In the lab, GeS2 (amorphous, glass) shows an optical gap of 3.2 eV (approximate). At the r2SCAN+D3(BJ) level, germanium disulphide (P4₂/nmc) shows a calculated band gap E_g of 1.5 eV.
At the r²SCAN level, InGaAlP₃ (C222₁) (at the lattice parameters of InGaAlAs₃) shows a calculated band gap E_g of 1.4 eV.
At the LAK level, BaSrFeTaO₆ (F4̄3m) (remark: not the ground state) shows a calculated band gap E_g of 1.5 eV.
At the PBEsol level, ScGaAlN3 (I4mm) (+1.6% uniaxial strain along [001]) shows a calculated band gap E_g of 0.7 eV.
According to evGW0@r2SCAN, LiCaCO₃F (P6̄m2) has a calculated band gap E_g of 7.0 eV.
In the lab, BaZnOS (orthorhombic) shows a band gap of 3.9 eV. According to DSH, BaZnOS (P63mc) has a calculated band gap E_g of 4.4 eV.
At the HSE06 level, SrCa2Au3 (P4/mmm) (on the lattice of SrCa2Zn3) shows a calculated band gap E_g of 0.0 eV.
At the GW (G0W0@PBE) level, ZrSnO₄ (Cmmm) (at a pressure of 4 GPa) shows a calculated band gap E_g of 4.0 eV.
At the HSE06 level, WSiO₄ (I4₁md) shows a calculated band gap E_g of 1.9 eV.
According to HSE06, K3Na3H4F2 (Cm) has a calculated band gap E_g of 4.4 eV.
At the rVV10 level, Hf₂PtTe₆ (P3̄m1) shows a calculated band gap E_g of 0.0 eV.
At the r2SCAN+SOC level, AgAuSe2 (C2/m) (on the lattice of AgAuS2) shows a calculated band gap E_g of 0.0 eV.